{"compound": "Pmn21 Cu3AsS4(010) covered by Pnma Co2Si(001)", "method": "r2SCAN+rVV10", "smallest cross-interface atomic separation [angstrom]": 2.13, "potential step due to the interface dipole [eV]": -0.155}
{"compound": "Cc Cu2SnS3(010) deposited on Cc Cu2GeSe3(010)", "method": "r2SCAN+rVV10 with HSE06 band edges", "valence band offset Ev(Cu2SnS3) − Ev(Cu2GeSe3) [eV]": -0.168, "conduction band offset Ec(Cu2SnS3) − Ec(Cu2GeSe3) [eV]": -0.0483}
{"compound": "V2SiO4", "space_group": "Fd-3m", "method": "r²SCAN", "volume per atom [Å^3/atom]": 9.9}
{"compound": "Pna21 ZnGeN2(120) covered by P6/mmm LaZn5(10-10)", "method": "r2SCAN+rVV10", "remark": "this method failed a lab check: work of separation", "ideal work of separation (W_sep) [J/m²]": 2.88}
{"compound": "P63/mmc Ti2GaC(0001)/P63mc AlN(0001)A interface", "method": "r2SCAN+rVV10 with HSE06 band edges", "remark": "this method failed a lab check: a barrier's change between two metals on one substrate", "φBn [eV]": 2.91, "φBp [eV]": 2.74}
{"compound": "Pnma TlAgTe(100) covered by P-3m1 Ta2C(10-10)", "method": "r2SCAN+rVV10", "remark": "this method failed a lab check: work of separation", "ideal work of separation (W_sep) [J/m²]": 2.51}
{"compound": "R-3m KHoS2(10-14) covered by Fm-3m NaBr(100)", "method": "r2SCAN+rVV10", "ideal work of separation (W_sep) [J/m²]": 0.647, "smallest cross-interface atomic separation [angstrom]": 2.79, "potential step due to the interface dipole [eV]": 0.00508}
{"compound": "C2/m Sc2Si2O7(110) on C2/m In2Si2O7(110)", "method": "r2SCAN+rVV10 with HSE06 band edges", "valence band offset Ev(Sc2Si2O7) − Ev(In2Si2O7) [eV]": 0.183, "conduction band offset Ec(Sc2Si2O7) − Ec(In2Si2O7) [eV]": 1.79}
{"compound": "P63mc CdBr2(0001) [4H polytype] deposited on R-3m KHoS2(0001)", "method": "r2SCAN+rVV10 with HSE06 band edges", "remark": "4f levels left out", "valence band offset Ev(CdBr2) − Ev(KHoS2) [eV]": -3.63, "conduction band offset Ec(CdBr2) − Ec(KHoS2) [eV]": -2.92}
{"compound": "Hf2ReAl", "space_group": "P4/mmm", "method": "r²SCAN", "E_f [eV per atom]": -0.48}
{"compound": "R-3 CaPtF6(01-12) covered by P21/c MoO2(100)", "method": "r2SCAN+rVV10", "remark": "this method failed a lab check: work of separation", "ideal work of separation (W_sep) [J/m²]": 1.22}
{"compound": "Zn6P3N", "space_group": "P42/nmc", "method": "r²SCAN", "crystallographic density Dx [g cm⁻³]": 4.97, "formation energy with respect to competing phases [meV/atom]": 114, "cohesive energy [eV per atom]": 2.56, "N(EF) [per eV per atom]": 0.02}
{"compound": "I-42d CuGaSe2(110) deposited on Fd-3m Si(110)", "method": "r2SCAN+rVV10 with HSE06 band edges", "valence band offset Ev(CuGaSe2) − Ev(Si) [eV]": -0.345, "conduction band offset Ec(CuGaSe2) − Ec(Si) [eV]": -0.0966}
{"compound": "Fm-3m LaN(100) covered by Fm-3m LiBr(100)", "method": "r2SCAN+rVV10", "ideal work of separation (W_sep) [J/m²]": 0.716, "smallest cross-interface atomic separation [angstrom]": 2.47, "potential step due to the interface dipole [eV]": 2.02}
{"compound": "Pnma SnSe(100) covered by P4/mbm KAlF4(102)", "method": "r2SCAN+rVV10", "ideal work of separation (W_sep) [J/m²]": 0.199, "smallest cross-interface atomic separation [angstrom]": 2.67, "potential step due to the interface dipole [eV]": -0.479}
{"compound": "Li3Zn2Be8B3O16", "space_group": "P-4", "method": "DD-RSH-CAM with spin-orbit coupling", "calculated DD-RSH-CAM Eg(min. direct) − Eg(fundamental) [eV]": 0.00}